Calculated properties

Within DFT (r2SCAN), Ba2Au3Sn4As (space group P-4m2) (remark: metallic, and in good metals electrons carry most of the heat) is found to have a bulk modulus divided by modulus of rigidity of 2.83, a longitudinal sound velocity of 3.22 km/s, a transverse elastic wave velocity v$_{t}$ of 1.58 km/s, an average acoustic velocity of 1.77 km/s, a Debye temperature θ$_{D}$ of 176 K and a κ$_{L}$,min of 0.40 W/m-K. Within DFT (r2SCAN), Sc4NiCu2Al (space group R-3m) (remark: metallic, and in good metals electrons carry most of the heat) is found to have a bulk modulus divided by modulus of rigidity of 2.32, a longitudinal sound velocity of 5.64 km/s, a transverse elastic wave velocity v$_{t}$ of 2.95 km/s, an average acoustic velocity of 3.30 km/s, a Debye temperature θ$_{D}$ of 381 K and a κ$_{L}$,min of 0.96 W/m-K. Within DFT (r2SCAN), GaCu$_{4}$Sc$_{5}$ (space group P4/mmm) (remark: metallic, and in good metals electrons carry most of the heat) is found to have a bulk modulus divided by modulus of rigidity of 2.11, a longitudinal sound velocity of 5.40 km/s, a transverse elastic wave velocity v$_{t}$ of 2.91 km/s, an average acoustic velocity of 3.25 km/s, a Debye temperature θ$_{D}$ of 374 K and a κ$_{L}$,min of 0.93 W/m-K. Within r²SCAN+rVV10, BiAgSBr$_{2}$ (space group Cmcm) is found to have a bulk modulus divided by modulus of rigidity of 2.56, a longitudinal sound velocity of 3.20 km/s, a transverse elastic wave velocity v$_{t}$ of 1.62 km/s, an average acoustic velocity of 1.82 km/s, a Debye temperature θ$_{D}$ of 183 K and a κ$_{L}$,min of 0.41 W/m-K. Within DFT (r2SCAN), MoTa$_{3}$Zr$_{2}$ (space group R$\bar{3}$m) (remark: metallic, and in good metals electrons carry most of the heat) is found to have a bulk modulus divided by modulus of rigidity of 3.28, a longitudinal sound velocity of 4.52 km/s, a transverse elastic wave velocity v$_{t}$ of 2.10 km/s, an average acoustic velocity of 2.37 km/s, a Debye temperature θ$_{D}$ of 261 K and a κ$_{L}$,min of 0.67 W/m-K. Pd$_{4}$LaGe (space group Cmmm) was studied in DFT (r2SCAN) (remark: metallic, and in good metals electrons carry most of the heat), where its bulk modulus divided by modulus of rigidity equals 3.68, its longitudinal sound velocity equals 4.38 km/s, its transverse elastic wave velocity v$_{t}$ equals 1.95 km/s, its average acoustic velocity equals 2.20 km/s, its Debye temperature θ$_{D}$ equals 250 K and its κ$_{L}$,min equals 0.67 W/m-K. V$_{3}$AsO$_{9}$ (space group Cc) was studied in DFT (r2SCAN), where its bulk modulus divided by modulus of rigidity equals 1.27, its longitudinal sound velocity equals 2.74 km/s, its transverse elastic wave velocity v$_{t}$ equals 1.70 km/s, its average acoustic velocity equals 1.87 km/s, its Debye temperature θ$_{D}$ equals 212 K and its κ$_{L}$,min equals 0.49 W/m-K. Within DFT (r2SCAN), PbB$_{4}$O$_{7}$ (space group Pmn2$_{1}$) is found to have a bulk modulus divided by modulus of rigidity of 1.24, a longitudinal sound velocity of 7.51 km/s, a transverse elastic wave velocity v$_{t}$ of 4.68 km/s, an average acoustic velocity of 5.16 km/s, a Debye temperature θ$_{D}$ of 750 K and a κ$_{L}$,min of 2.2 W/m-K. AgAu$_{2}$Ge (space group P4/mmm) was studied in DFT (r2SCAN) (remark: metallic, and in good metals electrons carry most of the heat), where its bulk modulus divided by modulus of rigidity equals 7.05, its longitudinal sound velocity equals 3.18 km/s, its transverse elastic wave velocity v$_{t}$ equals 1.10 km/s, its average acoustic velocity equals 1.25 km/s, its Debye temperature θ$_{D}$ equals 142 K and its κ$_{L}$,min equals 0.44 W/m-K. CrNi2Pt (space group I-4m2) was studied in DFT (r2SCAN) (remark: metallic, and in good metals electrons carry most of the heat), where its bulk modulus divided by modulus of rigidity equals 1.90, its longitudinal sound velocity equals 5.25 km/s, its transverse elastic wave velocity v$_{t}$ equals 2.92 km/s, its average acoustic velocity equals 3.25 km/s, its Debye temperature θ$_{D}$ equals 419 K and its κ$_{L}$,min equals 1.2 W/m-K. AgInGeS4 (space group I-4) was studied in r²SCAN+rVV10, where its bulk modulus divided by modulus of rigidity equals 2.65, its longitudinal sound velocity equals 3.63 km/s, its transverse elastic wave velocity v$_{t}$ equals 1.82 km/s, its average acoustic velocity equals 2.04 km/s, its Debye temperature θ$_{D}$ equals 210 K and its κ$_{L}$,min equals 0.48 W/m-K. La$_{5}$CaSe$_{6}$ (space group C2/m) was studied in r²SCAN+rVV10 (remark: metallic, and in good metals electrons carry most of the heat), where its bulk modulus divided by modulus of rigidity equals 1.97, its longitudinal sound velocity equals 4.46 km/s, its transverse elastic wave velocity v$_{t}$ equals 2.45 km/s, its average acoustic velocity equals 2.74 km/s, its Debye temperature θ$_{D}$ equals 269 K and its κ$_{L}$,min equals 0.57 W/m-K.